Simulation summary

## orthorhombic Cr3C2(101) surface, NM calculation
PBEsol results
E_vac − EF: 4.53 eV

## CsCl-type RuSi(110) surface
PBEsol results
E_vac − EF: 5.04 eV

## Zr2Ni7(100) surface (space group C2/m, No. 12), NM calculation
r²SCAN results
E_vac − EF: 4.08 eV

## Zr2IrGa8(101) surface (space group P4/mmm, No. 123)
r²SCAN results
E_vac − EF: 4.14 eV